First-principles data

Formula, Space group, Case, Theory, Remark, Spin-spin contribution to the zero-field splitting D [MHz], Magnitude of the transverse zero-field splitting from dipolar spin-spin coupling alone [MHz]
Si2N2O, Cmc21, "B on Si's site next to N on O's site, charge 0, spin 1, about C1 symmetry", DD-PBE0 on HSE06 geometries, such values missed their lab check; not corrected for spin contamination, 45063, 155
4H-SiC, P63mc, "Be on Si's site next to Ti on Si's site, 4H polytype, charge 0, spin 1, on the hexagonal site of Si and the quasi-cubic site of Si, about Cs symmetry", PBEsol on HSE06 geometries, such values missed their lab check; not corrected for spin contamination, 1545, 261
bixbyite In2O3, Ia-3, "Mg on In's site next to N on O's site, charge +2, spin 1, on the In site with 6 O at a mean 2.19 Å, about C1 symmetry", PBEsol on HSE06 geometries, such values missed their lab check; not corrected for spin contamination, 28855, 211
diamond (C), -, "Ge_C-V_C, charge 0, spin 1, about D3d symmetry", r2SCAN on HSE06 geometries, such values missed their lab check; not corrected for spin contamination, 1109, 0.00
Si, -, "Bi_Si-V_Si, charge -1, spin 1, about C3v symmetry", DFT-HSE06, such values missed their lab check; not corrected for spin contamination, 557, 0.00
hexagonal La₂O₃, -, "C_O defect, charge 0, spin 1, on the O site with 6 La at a mean 2.73 Å, about C2h symmetry", PBEsol on HSE06 geometries, such values missed their lab check; not corrected for spin contamination; values under 150 MHz may be the supercell's, 16023, 76
BN, F-43m, "B on N's site, charge 0, spin 1, about Cs symmetry", PBEsol on HSE06 geometries, such values missed their lab check; the ground state is unsure; not corrected for spin contamination, 6639, 387